Computed values

A surface W atom (bonded to 10 W, and to Mo of the adsorbate; 0.1 Å below the adsorbate-free surface's top heavy atom) beside intact adsorbed MoO2Cl2 on bare W(110) slab (surface coverage 0.88 nm⁻²) was studied in r2SCAN ΔSCF on r2SCAN+rVV10 geometries (remark: its lab check passed, but had no case like this; partly dissociated, with a bond stretched by over 18%; at best metastable, as a reacted form is lower), where its EB(W 4f7/2) (EF = 0, calibrated to one experimental line) equals 30.75 eV, its W 4f7/2 core-level shift with respect to the substrate line equals -0.64 eV, its W 4f7/2 XPS shift due to initial-state effects, measured from the substrate's own peak equals -0.62 eV and its final-state (screening) contribution to the W 4f7/2 binding energy shift from the substrate line equals -0.02 eV.